Computed values

We ran HSE06 (relaxed in HSE06) on substitutional Cl at the O site in low-density amorphous InGaZnO₄ (ρ = 5.53 g/cm³) (at an O site originally bonded to Ga at 1.86 Å, Zn at 1.94 Å, In at 2.32 Å, In at 2.40 Å) (remark: a learned potential made the glass; not checked against measurements; one site in one model; the ion has left its site, so it's more like an interstitial near a neutral vacancy; includes a lasting rearrangement of the glass; a lower form of another sort isn't counted) and found that its transition level below conduction band (+1/-1) is -0.17 eV.
We ran r2SCAN with semicore states on an O atom (bonded to 4 In at 2.19 to 2.30 Å) in amorphous In-Ga-Zn-O (In:Ga:Zn = 10:1:1) (defect-free, quenched sample 3) (remark: such values missed their lab check; a learned potential made the glass) and found that its quadrupole coupling C_Q of ¹⁷O is 2.60 MHz.
We ran r2SCAN+rVV10 on the reaction HfCp(NMe2)3 → C11H22HfN3* + H* (by C-H scission; HfCp(NMe2)3 = (cyclopentadienyl)tris(dimethylamido)hafnium) at a full inhibitor layer of butylamine (bound by BuNH2 → C4H10N* + ½ H2; 6.1 per nm²), less one molecule per cell, on Cu (111), bare (1.48 nm² cell) (remark: not checked against measurements; a product has no bond to the surface, and might desorb; a surface atom is drawn up, over an unknown barrier) and found that its reaction energy (from the separated reactants to the adsorbed products) is 1.70 eV.
When B2 TiBe (r2SCAN structure) is calculated with r2SCAN + Boltzmann transport with a constant mean free path (remark: this method missed its lab check), the apparent carrier density from the size of the mean Hall coefficient at 295 K is 0.433 ×10²² cm⁻³ and the Hall mobility at 295 K per nm of mean free path is 4.83 cm²/(V s).